DFT results

Q: What does r2SCAN give for monoclinic Hg3S2Te (space group Cm)?
A: The density is 7.560 g/cm³ and the mean distance to the nearest neighbour is 2.617 Å.

Task: estimate the HSE06 result for orthorhombic YbI2 (space group Pnnm) (remark: doubtful: two programs disagree under PBEsol).
Answer: density 5.732 g/cm³ and lattice constant b 7.523 Å
When YbI2 (hexagonal, P-3m1) is measured, the density is 5.8 g/cm³.

Q: What does PBEsol give for FePtPd2 (space group P3m1)?
A: The density is 13.71 g/cm³, the mean distance to the nearest neighbour is 2.624 Å, the lattice constant a is 2.711 Å, the lattice constant c is 8.824 Å and the mean distance from the Pt site to its 12 nearest neighbours is 2.715 Å.

Task: estimate the rVV10 result for rhombohedral TaTe2 (space group R-3m).
Answer: density 8.525 g/cm³, mean distance to the nearest neighbour 2.833 Å, lattice constant a 3.741 Å, lattice constant c 42.07 Å and mean distance from the Te site to its 3 nearest neighbours 2.834 Å
In the lab, TaTe2 (C2/m) shows a density of 9.4 g/cm³.